When NdPt3Ga2 (space group P6/mmm) is calculated with r2SCAN meta-GGA, the B_0 is 166 GPa.

When Sr4Zr3TiO12 (space group P-1) is calculated with r2SCAN meta-GGA, the B_0 is 165 GPa.

We ran r2SCAN+U on CrV2O5 (space group Cc) and found that its B_0 is 214 GPa.

We ran r2SCAN meta-GGA on HfTi6Sn4 (space group R-3m) and found that its B_0 is 110 GPa.

We ran r2SCAN meta-GGA on ScZr3N4 (space group Pm-3m) and found that its B_0 is 253 GPa.

When TaPdPt2 (space group Pmmn) is calculated with r2SCAN meta-GGA, the B_0 is 267 GPa.

When EuMg2As2 (space group P-3m1) is calculated with r2SCAN meta-GGA, the B_0 is 53 GPa.

We ran r2SCAN meta-GGA on CdInAlO4 (space group Imma) and found that its B_0 is 163 GPa.

When TaCuGa2 (space group I4/mmm) is calculated with r2SCAN meta-GGA, the B_0 is 150 GPa.

We ran DFT-LDA on TaMoC (space group C2/m) and found that its B_0 is 287 GPa.

We ran r2SCAN meta-GGA on SrCaLaBiO6 (space group Pc) and found that its B_0 is 119 GPa.

When RbTl3(IO3)6 (space group P-1) is calculated with r2SCAN meta-GGA, the B_0 is 29 GPa.